Simulation summary

1. OH⁻ attack on cluster-modeled low-k organosilicate (Si(CH3)(OH)2-OSi(OH)3) in water with Si-O bond rupture, plus 3 explicit H2O, etchant conc. 1 M, proceeding associatively: PBE0-D3(BJ)/SMD//B3LYP-D4 (remark: this method missed its lab check) Gibbs energy of the reactant complex relative to the separated reactants (25 °C) -25.5 kJ/mol, Gibbs energy of the first transition state relative to the separated reactants (Si-O forms and H transfer, 25 °C) 37.0 kJ/mol, Gibbs energy of the intermediate relative to the separated reactants (adduct, 25 °C) 23.3 kJ/mol, Gibbs energy of the second transition state relative to the separated reactants (Si-O breaks, 25 °C) 40.0 kJ/mol, Gibbs energy of the product complex relative to the separated reactants (25 °C) -12.5 kJ/mol
2. interstitial H in the GeO2/Ge(001) interface region, 0.8 Å into the amorphous GeO2 from interface 1, bonded to 1 O at charge +1, bonded to 1 O at charge -1, Fermi level at the VBM of Ge, against H2 molecules: HISS (remark: one site in one model; includes a wider rearrangement of the stack; the H stays a proton, with its electrons on the stack's own atoms; not checked against measurements) formation energy (charge -1) 1.55 eV
3. the aqueous cleavage of the Si-O bond of Si(OH)F2-OSiH3 (a cluster model of SiO2) by HF2⁻, 6 further explicit waters, etchant at 1 mol/L, associative path: r²SCAN-D4/SMD//B3LYP-D4 (remark: this method missed its lab check) Gibbs energy of the reactant complex relative to the separated reactants (25 °C) 7.7 kJ/mol, Gibbs energy of the first transition state relative to the separated reactants (Si-F forms, 25 °C) 24.0 kJ/mol, Gibbs energy of the first intermediate relative to the separated reactants (adduct, 25 °C) -0.1 kJ/mol, Gibbs energy of the second transition state relative to the separated reactants (Si-F forms and H transfer, 25 °C) 24.4 kJ/mol, Gibbs energy of the second intermediate relative to the separated reactants (adduct, 25 °C) -6.6 kJ/mol, Gibbs energy of the third intermediate relative to the separated reactants (adduct, 25 °C) -3.0 kJ/mol
4. gas-phase dissociative ionization e⁻ + SiCl4(NHMe2) → SiCl3(NHMe2) + Cl⁺ + 2 e⁻: ωB97M-V//ωB97X-D3(BJ) (remark: not checked against measurements) thermochemical threshold energy at 0 K 17.23 eV